Calculated properties

The reaction SiMe3(NHSiMe3) → C6H18NSi2* + H* (by C-H scission; SiMe3(NHSiMe3) = hexamethyldisilazane) on bare molybdenum(110) (1.12 nm² surface unit cell) was studied in r²SCAN+rVV10, where its Bader charge of the reacting Mo atom at the transition state equals 0.22 e, its Bader charge of the reacting C atom at the transition state equals -1.01 e and its Bader charge of the reacting H atom at the transition state equals -0.14 e.